DFT results

* YBiSe3 in Pnma, #62: LDA E_f -1.1 eV atom⁻¹
* CsBaCo2O6 in P4/nmm, #129: r2SCAN E_f -1.3 eV atom⁻¹
* ε-Ag3Sn in Pmmn, #59: r2SCAN E_f 0.0 eV atom⁻¹ [experiment: formation enthalpy = -16.8 kJ/mol (298 K)]
* CaGe2P2 in R-3m, #166: r2SCAN E_f -0.5 eV atom⁻¹
* Cr2TiNbO8 in Imm2: r²SCAN+U E_f -2.7 eV atom⁻¹
* V3Fe3B2C in P-62m, #189: PBE E_f -0.4 eV atom⁻¹
* MgCdS2 in I-42d, #122: HSEsol E_f -1.2 eV atom⁻¹
* Mn3Ni4Cu2Al3 in Immm: PBE E_f -0.3 eV atom⁻¹
* CoMn2Fe3O8 in R-3m: r2SCAN E_f -1.7 eV atom⁻¹
* PbTh2O5 in C2/m, #12: r²SCAN+rVV10 E_f -3.4 eV atom⁻¹
* LiTlS2 in Pna21, #33: r2SCAN E_f -0.8 eV atom⁻¹
* tungsten(IV) sulfide in P63/mmc, #194: PBE E_f -0.8 eV atom⁻¹ [experiment: WS2 (hexagonal, P63/mmc): formation enthalpy = -259.4 kJ/mol (298 K)]
* sulvanite Cu3NbTe4: HSEsol E_f -0.4 eV atom⁻¹
* P2Te3 in P21, #4, spin-restricted: r²SCAN+rVV10 E_f 0.1 eV atom⁻¹
* lutetium oxide chloride in P4/nmm, #129: r2SCAN E_f -3.3 eV atom⁻¹ [experiment: LuOCl (phase not stated): formation enthalpy = -227 kcal/mol (298 K)]
* Sb2TeSe2 in Pm, #6: r²SCAN+rVV10 E_f -0.2 eV atom⁻¹